First-principles data

At the r²SCAN-D4//ωB97X-D3(BJ) level, vapor-phase SiH₂ insertion into a bond of SiH₂(CH₃)₂ producing CH₃SiH(CH₃)SiH₃ shows a reaction enthalpy at 298 K of -247.9 kJ/mol. According to ωB97M(2)//PBE0-D3(BJ), the gas-phase reaction Cd(NMe2)2 → CdH(NMe2) + MeN=CH2 (remark: not checked against measurements) has a reaction enthalpy at 298 K of 61.9 kJ/mol. According to r²SCAN-D4//PBE0-D3(BJ), the gas-phase reaction AsMe3 + H2O → AsMe2(OH) + CH4 (remark: not checked against measurements) has a reaction enthalpy at 298 K of -31.3 kJ/mol. At the CCSD(T)//PBE0-D3(BJ) level, the gas-phase reaction BH2(nPr) → BH + C3H8 (remark: not checked against measurements) shows a reaction enthalpy at 298 K of 333.4 kJ/mol. According to ωB97M-V//PBE0-D3(BJ), the gas-phase reaction Te(NEt2)2 → Te(NHEt)(NEt2) + C2H4 (remark: not checked against measurements) has a reaction enthalpy at 298 K of 74.9 kJ/mol, a Gibbs energy of reaction at 298 K and 1 bar of 24 kJ/mol, a Gibbs energy of reaction at 500 K and 1 bar of -12 kJ/mol and a Gibbs energy of reaction at 700 K and 1 bar of -47 kJ/mol. At the PBE0-D3(BJ) level, the gas-phase reaction CH3NCO → CH3N + CO (remark: not checked against measurements) shows a reaction enthalpy at 298 K of 335.8 kJ/mol and a reaction entropy at 298 K and 1 bar of 141 J/(mol K). According to CCSD(T)//ωB97X-D3(BJ), the gas-phase abstraction pathway from GeCl₄ + H to GeCl₃ + HCl has a reaction enthalpy at 298 K of -42.4 kJ/mol. At the optB88-vdW//PBE0-D3(BJ) level, the gas-phase reaction Al(CH3)BrCl → Al(CH3)Br + Cl (remark: not checked against measurements) shows a reaction enthalpy at 298 K of 471.3 kJ/mol.